First-principles data

Nb2RhAl3 (space group P63/mmc), neutral Nb-on-Rh antisite, 36-atom cell, from the pure elements | HSE (remark: doubtful: it includes the strain energy of another functional's geometry) | formation enthalpy 2.94 eV
TaRh2(101) surface (space group I41/amd), 7.6 Å film | HISS | theoretical bandgap energy 0.00 eV
Cs2SnHgBr6(11-20) surface (space group R-3), 12.0 Å film | HSE | theoretical bandgap energy 1.77 eV
TiV5Sn2 (space group P-4m2), neutral Sn vacancy, 32-atom cell | OFR2 | D(E) averaged from about 0.4 eV below to about 0.4 eV above EF 1.147 states/eV per atom
Au4InP10 (space group R3m), V_Au^{0} defect (3-fold site), 30-atom cell, from the pure elements | GGA-PBEsol | formation enthalpy 1.72 eV
HgInPSe(11-20) surface (space group R3m), 10.5 Å film | HSE | theoretical bandgap energy 1.45 eV
ordered CdSe0.5Te0.5(100) surface (space group P4/nmm), 4.2 Å film | PBEsol+D3(BJ) (remark: doubtful: it includes the strain energy of another functional's geometry) | surface energy per unit area 0.60 J/m2
tetragonal scheelite BiVO4 (space group I41/a), Ag_V defect, 1 in 4 | r²SCAN+rVV10 | total spin moment ms of the cell 0.000 Bohr magnetons | max. atomic spin moment ms 0.000 Bohr magnetons
theta-Al2O3(001) surface, 10.9 Å film | rigid-ion Morse (force field) | surface energy per unit area 2.45 J/m2; vs lab value: Al2O3 (phase not stated): mean surface energy = 0.905 J/m² (polycrystal)
HfGe2BiO8(100) surface (space group I-4m2), 10.2 Å film | mBEEF | theoretical bandgap energy 0.00 eV
Pt3Cu2 (space group R-3m) | r²SCAN | D(E) averaged from about 0.2 eV below to about 0.2 eV above EF 0.756 states/eV per atom
Hf4AlC2Se (space group P-6m2), Te_Se defect, 1 in 4 | HSE | substitution energy 1.86 eV
MgCrFe2B4 (space group Pmmm), N substituting for B (3-fold site), 1 in 16 | GGA-PBEsol | substitution energy 3.45 eV
ScTi2Ga4 (space group I4/mmm) | GGA-PBEsol | D(E) averaged from about 0.2 eV below to about 0.2 eV above EF 0.774 states/eV per atom
MnFe (space group P-6m2), (11-20) surface, 8.5 Å film | N12 (remark: doubtful) | theoretical bandgap energy 0.00 eV
V2FeNiSn2(110) surface (space group I-42d), 8.1 Å film | GGA-PBEsol (remark: doubtful) | max. atomic spin moment ms 1.385 Bohr magnetons
Sc3MnC3 (space group Cmcm) | PET-OMat-S (machine-learned potential) | lowest zone-center optical phonon frequency (negative if imaginary) 137.0 cm-1
Ba2CaS3 (space group Immm) | GGA-PBEsol (remark: doubtful) | electron band mass 0.42 m_e
NbCrGaC (space group P63mc), B_C defect, 1 in 8 | TM (remark: doubtful: the cell isn't fully relaxed) | D(E) averaged from about 0.4 eV below to about 0.4 eV above EF 0.646 states/eV per atom
Cd2HgTe3 (space group Pmn21) | HISS | theoretical direct gap Eg,dir 1.157 eV
Ti2NbVO8 (space group Immm), Zr substituting for Ti, 1 in 8 | r²SCAN+D3(BJ) | total spin moment ms of the cell 8 Bohr magnetons | max. atomic spin moment ms 1.549 Bohr magnetons
Cr2Ti2NbN5 (space group I4mm), V_N^{0} defect (next to 1 Cr, 4 Nb and 1 Ti), 50-atom cell, from the pure elements | r²SCAN (remark: not the ground state) | formation enthalpy 1.55 eV
NiO2 (space group R-3m), 2D form, 4 layers | HSE12 | EA 6.80 eV
Nb4AuAlC2 (space group P-6m2) | HSE | theoretical bandgap energy 0.00 eV
ZnSe(11-20) surface (space group R3m), 10.0 Å film | r²SCAN | theoretical direct gap Eg,dir 2.438 eV; vs lab value: bulk ZnSe (cubic, F-43m): band gap = 2.6 eV
CrCo5Ga4(110) surface (space group P4/mmm), 8.0 Å film | HSE | theoretical bandgap energy 0.00 eV
AgInSe2 (space group R-3m) | optPBE-vdW | theoretical HOMO-LUMO energy gap ΔEHL 0.000 eV
Ti2TaB6 (space group P-31m), H_i^{0} defect, 27-atom cell | optB88-vdW | D(E) averaged from about 0.4 eV below to about 0.4 eV above EF 0.237 states/eV per atom
Ni5In(100) surface (space group Cmmm), 5.5 Å film | r²SCAN | magnetization M 0.46 μ_B/atom
Tl4CdHgSe4 (space group P2/m) | GGA-PBEsol | vt (polycrystal) 0.915 km s⁻¹ | Debye temperature derived from elastic moduli 99.71 K
MnNi2Ga3 (space group P4/mmm) | PET-OMat-S (machine-learned potential) | lowest zone-center optical phonon frequency (negative if imaginary) 93.49 cm-1
HfZr2TaSe8 (space group P2/m), Sb substituting for Se (site 3 of 4), 1 in 16 | HSE (remark: doubtful: it includes the strain energy of another functional's geometry) | substitution energy 1.72 eV